Simulation summary

Crystal & Symmetry & Case & Method & Remark & Result \\
\hline
Sr-doped polar orthorhombic Hf$_{0.5}$Zr$_{0.5}$O$_{2}$ (Pca2₁) with Sr on 3.12% of cation sites and charge-compensating vacancies on 1.56% of O sites & - & fully relaxed, single Zr$_{16}$Hf$_{15}$SrO$_{63}$ SQS & HSE06 hybrid DFT & not checked against measurements & lattice constant a 5.267 Å; lattice constant b 5.053 Å; lattice constant c 5.096 Å \\
clean β-Ga$_{2}$O$_{3}$(010) surface & - & reaction Ga* + MoF6(g) → [1 Mo in Ga's place, with 3 F adsorbed]* + GaF3(g) at a top Ga atom (originally bonded to 3 O), simulation cell with a 1.37 nm² cross-section parallel to the surface & r2SCAN+rVV10 & not checked against measurements; the surface is metastable, as it has a lower form & reaction energy of the conversion -3.88 eV \\
cubic indium oxide & - & lanthanum atom occupying an indium lattice site (LaIn), at the 24d position, 6 × O at ⟨d⟩ = 2.19 Å & DD-RSH-CAM & a charge may not be stable & zero phonon line (electron capture at charge +1) 2.47 eV; relaxation energy (electron capture at charge +1) 1.23 eV; mean phonon energy (electron capture at charge +1) 47 meV; lower bound on the Huang Rhys factor (electron capture at charge +1) 26.3; classical barrier to nonradiative capture (electron capture at charge +1) 0.31 eV; emission peak if radiative (electron capture at charge +1) 1.24 eV \\
TiI3 adsorbed on Al-terminated γ-TiAl(110) & - & - & rev-vdW-DF2 & - & zero-point energy change on adsorption 0.02 eV; net Bader charge on the adsorbate -0.75 e; work function change on adsorption (one adsorbate per 1.37 nm²) 0.24 eV; highest harmonic wavenumber of the adsorbate 235 cm-1 \\
a-WO$_{3}$ surface (4.1 OH nm⁻²) representing the native oxide of tungsten & - & reaction Mo(C6H6)2 → C12H11Mo* + H* (by C-H scission), cell footprint 1.46 nm² & rev-vdW-DF2//r2SCAN+rVV10 & r2SCAN+rVV10 missed its lab check on barriers; a higher saddle may lie on the way; a lower path may exist; an electron probably moves on adsorption; may be too low, as electrons probably enter the slab's coarsely sampled conduction band; one patch of a glass that a learned potential made; the adsorbed molecule is an ion; the path was followed in a higher electronic state & activation barrier (from the adsorbed state) 1.62 eV \\
gas-phase reaction ScCl2(NEtMe) → ScCl2 + NEtMe & - & - & a collision-limit estimate on PBE0-D3(BJ) & not checked against measurements & log10 of an upper bound on the high-pressure rate constant in s⁻¹ (200 °C) -20.6; log10 of an upper bound on the high-pressure rate constant in s⁻¹ (300 °C) -13.6; log10 of an upper bound on the high-pressure rate constant in s⁻¹ (400 °C) -8.8 \\
H loss from Si$_{3}$H$_{8}$* to give SiH$_{3}$SiHSiH$_{3}$* and H* on the Si-terminated (111) facet of C54-type TiSi$_{2}$ already carrying 8.8 Si adatoms per nm² & - & 1.36 nm² of surface per periodic cell & rev-vdW-DF2 & this method missed its lab check on clean surfaces' barriers & activation barrier from the adsorbed reactant 0.80 eV; reverse activation barrier from the separately adsorbed products 1.51 eV; energy of the transition state relative to the gas-phase reactant 0.29 eV \\
α-cristobalite SiO2(101) with 4.9 single silanols per nm² & - & O atom (in C3H8ClOSi; bonded to H and Si; accepting an H bond from O, donating an H bond to O) of the adsorbed product of the step O-Si(nPr)Cl2* + H2O → O-Si(nPr)Cl(OH)* + HCl (earlier: Si(nPr)Cl3 binds at O-H and loses Cl as HCl), coverage 0.61 per nm² & r2SCAN+rVV10 & the product may have lower forms & bond length O-H 0.97 Å; bond length O-Si 1.64 Å; hydrogen-bond length from H to its acceptor (accepted from O) 1.87 Å; hydrogen-bond length from H to its acceptor (donated to O) 1.95 Å; height above the adsorbate-free surface's top heavy atom 1.3 Å \\
Zn-Si co-doped wurtzite AlN with 8.33% Zn and 8.33% Si on the cation sites & - & (0001) film, +3% biaxial strain, one Al$_{40}$Zn$_{4}$Si$_{4}$N$_{48}$ SQS & r2SCAN meta-GGA & not checked against measurements & static permittivity perpendicular to c (at fixed strain) 8.86; static permittivity along c (at fixed strain) 10.18 \\
one platinum atom incorporated on the nickel sublattice of NiSi$_{2}$ at 0.7 Å below the silicon-terminated (111) face & - & - & rev-vdW-DF2 & this method missed its lab check on pure metals & substitution energy (Pt taken from solid Pt, Ni returned to ferromagnetic solid Ni) -0.12 eV; segregation energy (from the like site 3.8 Å deep, negative if this site is favored) -0.13 eV \\
adlayer of atomic Ir on Ir(211) & - & 1.09 nm² of surface per periodic cell & rev-vdW-DF2 & - & work function (16.4 per nm²) 5.54 eV; mean Bader charge per adsorbate (16.4 per nm²) -0.04 e; work function (18.3 per nm²) 5.57 eV; mean Bader charge per adsorbate (18.3 per nm²) -0.03 e \\
amorphous MgSiO$_{3}$ with one added Li atom & - & q = +1, midgap Fermi level, mean over the most stable site in each supercell & DD-PBE0 on r2SCAN geometries & not checked against measurements; a learned potential made the glass; the glass settled further in some cells & solution energy (against a free Li atom) -4.44 eV \\
L21 InZrCu$_{2}$ & - & geometry optimized at the r²SCAN level & r2SCAN+SOC + Boltzmann transport with a constant mean free path & the same calculation in r2SCAN missed its lab check & ordinary weak-field Hall coefficient at 295 K (negative if electron-like) -2.27 ×10⁻¹⁰ m³/C \\
IGZO & P2/m & tungsten atom occupying a gallium lattice site (WGa), cation-ordered structure, lowest-energy configuration for each charge state & HSE06 hybrid DFT & the supercell may bias an open shell's anisotropy; not checked against measurements & slope of the formation energy with tensile biaxial strain in the (001) plane (charge +2, Fermi level at the valence band top) 74 meV/%; slope of the formation energy with tensile strain under uniaxial stress along [100] (charge +2, Fermi level at the valence band top) 16 meV/% \\
alpha-alumina & - & iron atom occupying an aluminum lattice site (FeAl), charge +1, spin 1, about C1 symmetry, nucleus: O with 1 Fe at 1.84 Å and 3 Al at 1.90 to 2.05 Å, 1.84 Å from the atom with the most spin & PBEsol on HSE06 geometries & - & isotropic ¹⁷O hyperfine coupling a -1.55 MHz; axial ¹⁷O hyperfine coupling b (A∥ = a + 2b) 5.23 MHz; quadrupole coupling eQVzz/h of ¹⁷O -4.06 MHz; net spin on the atom (in its Voronoi cell) 0.084 electrons \\
a-Si$_{3}$N$_{4}$ with an areal density of 4.3 per nm² for NH$_{2}$ and 4.3 per nm² for NH & - & reaction N-H* + SiH3(NSi2H6) → N-SiH3* + disilazane, cell footprint 1.16 nm² & optB88-vdW//r2SCAN+rVV10 & r2SCAN+rVV10 missed its lab check on barriers; its edge-sharing tetrahedra may be unusually reactive; one patch of a glass that a learned potential made; the slab has a lower form & activation barrier (from the adsorbed state) 1.02 eV; transition-state energy (relative to the separated reactants) 0.21 eV \\
the reaction AlH2(acac)* → AlH2* + acac* on Ru(0001) & - & acac: acetylacetonate & r2SCAN+rVV10//rev-vdW-DF2 & the same calculation in rev-vdW-DF2 missed its lab check & activation barrier from the adsorbed reactant 1.77 eV; energy of the transition state relative to the gas-phase reactant -2.25 eV \\
gas-phase reaction MoOF$_{4}$ + N$_{2}$H$_{4}$ → MoO(NH$_{2}$NH)F$_{3}$ + HF & - & - & transition-state theory with Eckart tunneling on r2SCAN-D4//ωB97X-D3(BJ) & the same calculation in ωB97M-V missed its lab check on rates & log10 of the rate constant in cm³ molecule⁻¹ s⁻¹ (100 °C, high-pressure limit) -13.0; log10 of the rate constant in cm³ molecule⁻¹ s⁻¹ (200 °C, high-pressure limit) -13.4; log10 of the rate constant in cm³ molecule⁻¹ s⁻¹ (300 °C, high-pressure limit) -13.5; log10 of the rate constant in cm³ molecule⁻¹ s⁻¹ (400 °C, high-pressure limit) -13.6 \\
pseudomorphic Ni overlayer on Al(110) & - & - & r2SCAN+rVV10 & this method missed its lab check on wetting; includes a change of the substrate itself; a form with a torn or sheared substrate is lower & energy per atom to add monolayer 1 from the unstrained bulk metal (negative if it wets) -0.38 eV; energy per atom to add monolayer 2 from the unstrained bulk metal 0.84 eV; change in surface energy from the first monolayer, against the bulk metal -0.54 J/m²; binding energy per atom of the first monolayer against free atoms (positive if bound) 5.23 eV; energy per atom to bury the first monolayer under the substrate's top layer -0.15 eV \\
intermetallic ScNi & Pm-3m & - & r2SCAN + Boltzmann transport & this method missed its lab check & electron mean free path at 295 K, as ρλ over the phonon-limited resistivity 8.67 nm; current-weighted electron mean free path at 295 K 8.95 nm \\
gaseous Ti(OH)4 & - & name: tetrahydroxotitanium & binary-encounter-Bethe (BEB) theory on Hartree-Fock orbitals with an ωB97M-V threshold & not checked against measurements; Hartree-Fock's electronic state may differ from DFT's & total electron-impact ionization cross section at 12 eV 0.106 Å²; total electron-impact ionization cross section at 15 eV 0.785 Å²; total electron-impact ionization cross section at 20 eV 2.70 Å²; total electron-impact ionization cross section at 30 eV 5.93 Å²; total electron-impact ionization cross section at 50 eV 9.00 Å²; total electron-impact ionization cross section at 70 eV 10.1 Å² \\
intermetallic PtAl & P2$_{1}$3 & vacant platinum site (VPt) & LAK + defect scattering theory & not checked against measurements; only the initial slope, as a whole at.% may add far less; spin-orbit coupling would change it & residual resistivity in the dilute limit 42.4 μΩ cm per at.% \\
isolated Cu adatom on 1 ML pseudomorphic Ni/Cu(111) & - & - & DFT (PBEsol) & not checked against measurements; the added element's arrangement is assumed & hopping diffusion barrier in the easiest direction 0.064 eV \\
gaseous PdO(OH) & - & name: hydroxooxopalladium & binary-encounter-Bethe (BEB) theory on Hartree-Fock orbitals with an ωB97M-V threshold & not checked against measurements; its ionization threshold is unsure; Hartree-Fock's electronic state may differ from DFT's & total electron-impact ionization cross section at 12 eV 0.0963 Å²; total electron-impact ionization cross section at 15 eV 0.564 Å²; total electron-impact ionization cross section at 20 eV 1.94 Å²; total electron-impact ionization cross section at 30 eV 4.25 Å²; total electron-impact ionization cross section at 50 eV 6.48 Å²; total electron-impact ionization cross section at 70 eV 7.27 Å² \\